Computed values

* the gas-phase dissociative electron attachment e⁻ + SiHClBr → SiHCl⁻ + Br: B2GP-PLYP-D3(BJ)//ωB97X-D3(BJ) (remark: not checked against measurements) thermodynamic energy threshold E_thr at 0 K 1.57 eV